Calculated properties

HSE06 run on TiRh2Cu in P4/mmm, no. 123 finished: mean atomic volume = 13 Å^3/atom
LDA run on Ir4As4Te3Se in R3 finished: hole effective mass (harmonic mean over directions) = 0.346 m_0